r2SCAN+U predicts that trigonal CaMnTeO6 (space group No. 149) (absolute temperature 600 K) has a lattice heat conductivity of 6.2 W/m-K, a lattice thermal conductivity κ_pure of isotopically pure material of 6.3 W/m-K, a lattice thermal conductivity at a grain size of 100 nm of 4.8 W/m-K, a phonon thermal diffusivity of 2.0 mm²/s, a constant-volume heat capacity of 3.04 MJ/(m³ K) and a heat-capacity-weighted mean anharmonic linewidth relative to frequency (%) of 1.8. r2SCAN and HSE06 predicts that monoclinic Ba2NbF8 (space group No. 8) has an εs of 9.8.